Computed values

With DFT-PBEsol, we obtain for the band of the antisymmetric N-C stretch of CH3 bonded to N (mixed with the rock of CH3 bonded to N; 3 modes per cell) at the reacting site before the step O-Mo(NMe2)3* → O-MoH(NMe2)2* + MeN=CH2 (earlier: Mo(NMe2)4 binds at O-H and loses NMe2 as HNMe2) on α-cristobalite SiO$_2$(101) with a single-silanol density of 4.9 nm⁻² (1.6 nm² per periodic cell) a mean length of the bonds involved in the stretch of 1.456 Å.